DFT (r2SCAN) run on SnPbCdZnK2Rb2 [Cm], 1/1 superlattice finished: average volume per atom = 39.2 Å³ per atom
DFT (r2SCAN) run on InGa2As2Sb [Imm2] finished: average volume per atom = 26.5 Å³ per atom
MACE-MPA-0 (machine-learned potential) run on Ag2AlFeCl6I2 [P1], 1 + 1 superlattice (remark: doubtful: it relaxed to a cell whose proportions differ from the given one's by over 8%) finished: average volume per atom = 36.6 Å³ per atom
OFR2 run on U2AsPS2 [P4/nmm], 2/2 superlattice finished: electronic DOS in a window of about ±0.4 eV centered on the Fermi energy = 1.220 states/eV per atom, spin polarisation near the Fermi level = 69.68 %, maximum spin magnetic moment on a single atom = 2.160 μB
DFT (r2SCAN) run on AgInSe2 (silver indium selenide) [R3m] finished: calculated electronic band gap = 0.00 eV [observed: AgInSe2 (chalcopyrite, I-42d): band gap 1.24 eV (300 K)]
DFT (PBEsol) run on MgFePt2 [Pmmm] finished: total magnetic moment per atom = 0.89 μB/atom
hybrid DFT (HSE06) run on TiV3 [P4/nmm] finished: formation energy per atom = 0.05 eV atom⁻¹
optB88-vdW run on Mo3Rh [Pm-3n] finished: electronic DOS in a window of about ±0.4 eV centered on the Fermi energy = 1.177 states/eV per atom
DFT (PBEsol) run on GaAlPtNiZr8 [P422], 1/1 superlattice finished: formation energy per atom = -0.48 eV atom⁻¹
PET-OMat-S (machine-learned potential) run on TiCu2 [P6/mmm] finished: bulk elastic modulus = 136 GPa
DFT (r2SCAN) run on MgZnSn2Sb4 (magnesium zinc tin antimonide) [P2221], 2/2 superlattice finished: formation energy per atom = -0.15 eV atom⁻¹
DFT (r2SCAN) run on Ba-Sr-Ca-Ir compound BaSr2CaIr4 [Pm], 2/2 superlattice finished: mass density = 8.366 g cm⁻³, average distance from each atom to its closest neighbor = 2.718 Å, a = 5.662 Å, cell parameter along the b axis = 4.553 Å, cell length c = 17.27 Å, conventional unit-cell parameter β = 90.11 deg
EAM (force field) run on Co-Ni-Pt-Al compound Co2Ni3Pt3Al4 [Pc], 2/2 superlattice (remark: doubtful: it relaxed to a cell whose proportions differ from the given one's by over 8%) finished: average volume per atom = 13.4 Å³ per atom
DFT (r2SCAN) run on NbVMo2B4 (niobium vanadium molybdenum boride) [Amm2] finished: a = 6.149 Å, cell parameter along the b axis = 3.170 Å, cell length c = 8.437 Å, mass density = 7.653 g cm⁻³, average distance from each atom to its closest neighbor = 2.066 Å, average distance between Mo and its 7 nearest neighbours = 2.357 Å
DFT (PBEsol) run on Ti-Fe-Ir-Rh compound Ti4Fe2IrRh [P4/nmm], 2/2 superlattice finished: electronic DOS in a window of about ±0.4 eV centered on the Fermi energy = 0.819 states/eV per atom, spin polarisation near the Fermi level = 30.41 %, maximum spin magnetic moment on a single atom = 1.113 μB, magnetocrystalline anisotropy energy (positive for an easy axis) = -0.007 meV atom⁻¹, magneto-crystalline anisotropy energy (MAE) per volume (positive values favour an easy axis) = -0.081 MJ/m³, orbital contribution to the magnetic moment of the most magnetic element = 0.008 μB
rev-vdW-DF2 run on SnTiSe2S2 [Cm], 1/1 superlattice finished: electronic DOS in a window of about ±0.4 eV centered on the Fermi energy = 0.297 states/eV per atom